First-principles data

C26H32Cl2N4NiO2 (P-1) by r2SCAN+rVV10 → EFG tensor eigenvalue V_zz for Ni 4.49 ×10²¹ V/m², EFG asymmetry parameter η at the Ni site 0.90, absolute value of the nuclear quadrupole coupling constant of nickel 17.6 MHz, maximum nickel nuclear quadrupole resonance (NQR) frequency 9.93 MHz, EFG tensor eigenvalue V_zz for O -13.0 ×10²¹ V/m², EFG asymmetry parameter η at the O site 0.68
NdP5O14 (No. 14) by HSE06 (remark: 4f levels left out) → calculated energy band gap 7.54 eV
RbBiNiBr6 (No. 149) by r2SCAN+U+rVV10 → first-neighbor distance r(Ni–Br) 2.58 Å, first-neighbor distance r(Bi–Br) 2.86 Å, first-neighbor distance r(Rb–Br) 3.36 Å
C8H10Li4O13 (C2221) by r2SCAN+rVV10 → first-neighbor distance r(H–O) 0.99 Å, first-neighbor distance r(H–C) 1.10 Å, first-neighbor distance r(C–O) 1.26 Å, first-neighbor distance r(Li–O) 1.91 Å
Ag3Ga6Al (No. 164) by r2SCAN → first-neighbor distance r(Ga–Al) 2.72 Å, shortest Ga–Ga distance 2.75 Å, first-neighbor distance r(Ag–Ga) 2.76 Å
RhRuF6 (R-3) by r2SCAN → ⟨μ_spin(Ru)⟩ including induced moments 1 μ_B
La2AuZn4Ga3 (P-4m2) by r2SCAN → bulk elastic modulus 84 GPa
Hf6FeSi2 (P-62m) by r2SCAN → absolute local spin moment on Fe including SOC 1.77 μ_B, net spin moment with SOC 2.18 μB per formula unit